DFT results

[r²SCAN] Sr-Ti co-doped wurtzite AlN with 12.5% Sr and 12.5% Ti on the cation sites, 0 GPa, Al36Sr6Ti6N48 quasirandom supercell, single configuration (remark: the same calculation in r2SCAN+rVV10 missed its lab check): electromechanical coupling factor kt² = 4.7 %
[LDA] wurtzite-type AlN with yttrium substituted on 41.7% of the cation sites, 0 GPa, Al28Y20N48 quasirandom supercell, single configuration (remark: the same calculation in r2SCAN+rVV10 missed its lab check): electromechanical coupling factor kt² = 20.2 %
[HSE] wurtzite AlN with Li on 8.33% of the cation sites and Ta on 8.33% of the cation sites, stress-free, one quasi-random Al40Li4Ta4N48 cell (remark: the same calculation in r2SCAN+rVV10 missed its lab check): electromechanical coupling factor kt² = 14.6 %
[HSE] wurtzite AlN co-doped with Zn on 2.08% of cation sites and O on 2.08% of anion sites, 0 GPa, Al47ZnN47O quasirandom supercell, single configuration (remark: the same calculation in r2SCAN+rVV10 missed its lab check): electromechanical coupling factor kt² = 7.0 %
[r²SCAN] wurtzite-type Al0.67Sc0.33N with gallium substituted on 8.33% of the cation sites, 0 GPa, Al28Sc16Ga4N48 quasirandom supercell, single configuration (remark: the same calculation in r2SCAN+rVV10 missed its lab check): electromechanical coupling factor kt² = 18.1 %
[LDA] wurtzite-type AlN with scandium substituted on 27.1% of the cation sites, (0001) film, equibiaxial strain +1%, one SQS realization, cell contents Al35Sc13N48 (remark: the same calculation in r2SCAN+rVV10 missed its lab check): electromechanical coupling factor kt² = 26.5 %
[HSE] Mg-V co-doped wurtzite AlN with 16.7% Mg and 8.33% V on the cation sites, 0 GPa, Al36Mg8V4N48 quasirandom supercell, single configuration (remark: the same calculation in r2SCAN+rVV10 missed its lab check): electromechanical coupling factor kt² = 7.9 %
[r²SCAN+rVV10] Ca-Zr co-doped wurtzite Al0.75Sc0.25N with 8.33% Ca and 8.33% Zr on the cation sites, 0 GPa, Al28Sc12Zr4Ca4N48 quasirandom supercell, single configuration (remark: this method missed its lab check): electromechanical coupling factor kt² = 22.0 %
[GGA-PBEsol] Ca-Zr co-doped wurtzite AlN with 16.7% Ca and 16.7% Zr on the cation sites, (0001) film, equibiaxial strain -3%, one SQS realization, cell contents Al32Ca8Zr8N48 (remark: the same calculation in r2SCAN+rVV10 missed its lab check): electromechanical coupling factor kt² = 4.2 %
[r²SCAN] hexagonal wurtzite AlN containing yttrium on 16.7% of cation sites, arranged as whole columns along [0001], Al40Y8N48 supercell, zero stress (remark: the same calculation in r2SCAN+rVV10 missed its lab check): electromechanical coupling factor kt² = 7.9 %
[r²SCAN+rVV10] wurtzite GaN alloyed with Sc at 16.7% of cation sites, with Sc filling contiguous (0001) planes in turn, Ga40Sc8N48 supercell, zero stress (remark: not checked against measurements): electromechanical coupling factor kt² = 2.2 %
[HSE] wurtzite-type Ga0.75Sc0.25N with yttrium substituted on 12.5% of the cation sites, 0 GPa, Ga30Sc12Y6N48 quasirandom supercell, single configuration (remark: not checked against measurements): electromechanical coupling factor kt² = 15.2 %
[r²SCAN] wurtzite AlN with Zn on 8.33% of the cation sites and Si on 8.33% of the cation sites, (0001) film at -3% biaxial strain, one quasi-random Al40Zn4Si4N48 cell (remark: the same calculation in r2SCAN+rVV10 missed its lab check): electromechanical coupling factor kt² = 2.0 %
[LDA] wurtzite-type Al0.67Sc0.33N substituted with beryllium on 6.25% of the cation sites and compensating nitrogen vacancies on 2.08% of the nitrogen sites, 0 GPa, Al29Sc16Be3N47 quasirandom supercell, single configuration (remark: the same calculation in r2SCAN+rVV10 missed its lab check): electromechanical coupling factor kt² = 26.9 %
[r²SCAN] wurtzite-type AlN with boron substituted on 2.08% of the cation sites, 0 GPa, Al47BN48 quasirandom supercell, single configuration (remark: the same calculation in r2SCAN+rVV10 missed its lab check): electromechanical coupling factor kt² = 6.1 %
[LDA] Zn-Hf co-doped wurtzite AlN with 8.33% Zn and 8.33% Hf on the cation sites, (0001) film, equibiaxial strain -3%, one SQS realization, cell contents Al40Zn4Hf4N48 (remark: the same calculation in r2SCAN+rVV10 missed its lab check): electromechanical coupling factor kt² = 4.8 %
[r²SCAN] wurtzite-type AlN with indium substituted on 33.3% of the cation sites, 0 GPa, Al32In16N48 quasirandom supercell, single configuration (remark: the same calculation in r2SCAN+rVV10 missed its lab check): electromechanical coupling factor kt² = 4.9 %
[r²SCAN+rVV10] wurtzite ZnO with Cd on 4.17% of the cation sites, stress-free, one quasi-random Zn46Cd2O48 cell (remark: not checked against measurements): electromechanical coupling factor kt² = 8.9 %
[r²SCAN] wurtzite-type Al0.67Sc0.33N substituted with magnesium on 18.8% of the cation sites and compensating nitrogen vacancies on 6.25% of the nitrogen sites, 0 GPa, Al23Sc16Mg9N45 quasirandom supercell, single configuration (remark: the same calculation in r2SCAN+rVV10 missed its lab check): electromechanical coupling factor kt² = 34.5 %
[LDA] wurtzite-type GaN with boron substituted on 6.25% of the cation sites, 0 GPa, Ga45B3N48 quasirandom supercell, single configuration (remark: not checked against measurements): electromechanical coupling factor kt² = 1.3 %
[GGA-PBEsol] wurtzite Al0.75Sc0.25N with La on 16.7% of the cation sites, (0001) film at 0% biaxial strain, one quasi-random Al28Sc12La8N48 cell (remark: the same calculation in r2SCAN+rVV10 missed its lab check): electromechanical coupling factor kt² = 13.7 %
[HSE] wurtzite-type Al0.75Sc0.25N with yttrium substituted on 2.08% of the cation sites, 0 GPa, Al35Sc12YN48 quasirandom supercell, single configuration (remark: the same calculation in r2SCAN+rVV10 missed its lab check): electromechanical coupling factor kt² = 16.3 %
[LDA] Hf-doped wurtzite AlN with Hf on 6.25% of cation sites and charge-compensating vacancies on 2.08% of cation sites, (0001) film, equibiaxial strain +2%, one SQS realization, cell contents Al44Hf3N48 (remark: the same calculation in r2SCAN+rVV10 missed its lab check): electromechanical coupling factor kt² = 20.0 %
[GGA-PBEsol] wurtzite ZnO, (0001) film at 0% biaxial strain (remark: not checked against measurements): electromechanical coupling factor kt² = 6.9 %